Simulation summary

Task: estimate the DFT (LDA) result for LuMoN3 (space group R3c).
Answer: mean electron mass 0.57 electron masses

Q: What does BEEF-vdW give for RaCd2P2 (space group P-3m1)?
A: The mean electron mass is 0.08 electron masses.

Task: estimate the SG4 result for Fr4K2I3Cl3 (space group P-3m1).
Answer: mean electron mass 0.36 electron masses

Task: estimate the DFT (LDA) result for CaMgSbI (space group R-3m).
Answer: mean electron mass 0.37 electron masses